DFT results

1. ordered GaP0.6Sb0.4 (space group R3m): PET-MAD-S 1.6+D3(BJ) (machine-learned potential) (remark: without LO-TO splitting) top zone-centre optical mode 383 cm-1